{"compound": "NaCl-type AgCl", "method": "GGA-PBEsol", "highest zone-centre vibration of the computed cell [cm⁻¹]": 190.8}
{"compound": "AlInN₂", "space_group": "P-4m2, tetragonal", "method": "GGA-PBEsol", "highest zone-centre vibration of the computed cell [cm⁻¹]": 648.4}
{"compound": "HfZr₃Si₂N₈", "space_group": "Pm, monoclinic", "method": "PET-OMat-S+D3(BJ) (machine-learned potential)", "highest zone-centre vibration of the computed cell [cm⁻¹]": 958.1}
{"compound": "HfZr₃O₈", "space_group": "I-42m, tetragonal", "method": "GGA-PBEsol", "highest zone-centre vibration of the computed cell [cm⁻¹]": 691.2, "energy of mixing from ZrO2 and HfO2 in the P42/nmc structure [meV/atom]": 0.289}